Calculated properties

Compound, Symmetry, Case, Theory, Remark, Result
4H-silicon carbide, "P63mc, No. 186", "Sb dopant on a C site, 4H polytype, hexagonal (h) C site, charge +1", HSE06, "from a small supercell, whose images affect the defect strongly", d_Sb–Si (3 nearest Si) 2.28 angstrom; k_stretch(Sb–Si) for the 3 nearest Si atoms 19.7 eV/Å²; interatomic distance r(Sb–Si) to the 4th closest Si atom 2.30 angstrom; Sb–Si stretching force constant for the 4th nearest Si atom 17.9 eV/Å²
Mn replacing Ni at the coincidence interface of NiAl(110) with O-terminated α-quartz SiO2(0001), -, "one solute atom per 1.74 nm², matched at 15:8 surface cells, rotated by 30°, SiO2 strained by 2.9% and 0.8%", RPBE, "not checked against measurements; an idealized interface, with no sites tried inside the SiO2; the partner has distorted", "minimum segregation energy over all sites, relative to a substitutional site in bulk NiAl (negative if bound) -1.08 eV"
surface reaction CHC* + O* ⟶ C2* + OH* on the Ir(111) slab, -, -, rev-vdW-DF2, -, "stretched C-H bond length in the TS geometry (bond breaking) 1.37 angstrom; length of the forming H-O bond in the transition state 1.23 angstrom; imaginary frequency of the transition state (magnitude, rigid slab) 1286 1/cm; transition-state net Bader charge of the adsorbate -1.07 e; zero-point energy correction to the forward activation energy -0.13 eV"
non-crystalline SiO2 with 4.1 surface OH groups per square nanometer, -, "reaction O-H* + Ru(EtCp)2 → O-Ru(EtCp)* + EtCpH (Ru(EtCp)2 = bis(ethylcyclopentadienyl)ruthenium) at a full inhibitor layer of 1,3-diisopropylimidazol-2-ylidene (bound by IiPr + H* → C9H17N2*; 0.7 per nm²), 1.45 nm² cell, gas at 10 Pa", transition-state theory on r²SCAN+rVV10, not checked against measurements; one patch of a glass that a learned potential made; the slab has a lower form; with estimated vibrations, "activation energy for reaction out of the adsorbed state from the Arrhenius equation at 250 °C 1.74 eV; log10 of the prefactor of the reaction from the adsorbed state in s⁻¹ at 250 °C 13.3; decadic logarithm of the rate coefficient in s⁻¹ for reaction out of the adsorbed state at 250 °C -3.4; log10 of the backward rate constant (s⁻¹) at 250 °C 6.2; Arrhenius activation energy for desorption of the gaseous product at 250 °C 1.78 eV; lg(A/s⁻¹), desorption of the gaseous product, T = 250 °C 15.5"
"Pb adatom on free-standing N-doped monovacancy graphene, with the 3 atoms around the C vacancy replaced by N", -, -, r²SCAN+rVV10, this method missed its lab check, "E_ads at the most favorable site, referenced to the isolated atom, positive for binding 3.84 eV; transition-state energy for penetration relative to the free atom 2.26 eV; energy of the Pb atom at its global minimum site, bulk Pb as reference -0.74 eV; relative energy of the pass-through transition state (zero: Pb atom in its bulk) 5.36 eV; most favourable site energy, adatom on the perfect sheet taken as zero -3.37 eV; transition-state energy for passing through the sheet, relative to an adatom on the pristine sheet 2.73 eV"
wurtzite-type AlN with indium substituted on 8.33% of the cation sites, -, "(0001) film at +1% biaxial strain, one quasi-random Al44In4N48 cell", r²SCAN+rVV10, -, average Born dynamical charge of Al transverse to the c axis 2.55 e; average cc component of the Born effective charge tensor of Al 2.70 e; average Born dynamical charge of In transverse to the c axis 2.62 e; average cc component of the Born effective charge tensor of In 2.85 e; average Born dynamical charge of N transverse to the c axis -2.56 e; average cc component of the Born effective charge tensor of N -2.72 e
single gas-phase pair of neutral Xe atoms, -, "lowest electronic state found, relative to the separate atoms", scalar-relativistic PBE0, the same calculation in r2SCAN missed its lab check on noble gases' repulsion below 80 eV, interaction energy at a separation of 0.8 Å 826.0 eV; interaction energy at a separation of 0.9 Å 538.5 eV; interaction energy at a separation of 1 Å 358.5 eV; interaction energy at a separation of 1.1 Å 246.5 eV; interaction energy at a separation of 1.2 Å 174.6 eV; interaction energy at a separation of 1.3 Å 126.3 eV
bare W(110), -, "reaction Hf(OiPr)4 → Hf(OiPr)3* + OiPr* (Hf(OiPr)4 = tetraisopropoxohafnium), 1.48 nm² cell, gas at 10 Pa", transition-state theory on r²SCAN+rVV10, "this method missed its lab check on sticking probabilities; a lower path may exist; the product can fall back, so it assumes a further step that takes 1 s", "log10 of the site-normalized net reaction rate in s⁻¹ at 150 °C, with competing channels neglected -1.4; log10 of the site-normalized net reaction rate in s⁻¹ at 250 °C, with competing channels neglected -1.0; log10 of the site-normalized net reaction rate in s⁻¹ at 350 °C, with competing channels neglected -0.8; log10 of the site-normalized net reaction rate in s⁻¹ at 450 °C, with competing channels neglected -0.7"